{"formula": "bare NiSi(010), in the setting Pnma, whose b is the shortest axis versus amorphous HfO2 with 6.7 OH per nm²", "case": "initial uptake of tetrakis(dimethylamido)hafnium with no inhibitor, precursor at 10 Pa", "xc": "transition-state theory on optB88-vdW//r2SCAN+rVV10 (no better than guessing on published processes)", "remark": "r2SCAN+rVV10 missed its lab check on sticking probabilities; first steps on ideal surfaces, not a film's selectivity; one patch of a glass that a learned potential made; the slab has a lower form; this approach missed its lab check on selectivity; uptake on NiSi(010) may be too high", "log10 of the uptake rate on NiSi(010) over that on HfO2 at 150 °C": 0.0, "log10 of the uptake rate on NiSi(010) over that on HfO2 at 250 °C": 0.0, "log10 of the uptake rate on NiSi(010) over that on HfO2 at 350 °C": 0.0}